* BaPtZnIn in R3m, #160: MACE-MPA-0 (machine-learned potential) elastic constant C44 19.43 GPa, Voigt-Reuss-Hill Poisson ratio ν_VRH 0.327, aggregate compressional wave velocity V_P 3.165 km s⁻¹, transverse elastic wave velocity in the polycrystal 1.606 km s⁻¹, Debye characteristic temperature from elastic data 178.3 K
* WMoSi2C4 in P3m1, #156: optB88-vdW (remark: doubtful: it includes the strain energy of another functional's geometry) heat of formation 0.13 eV/atom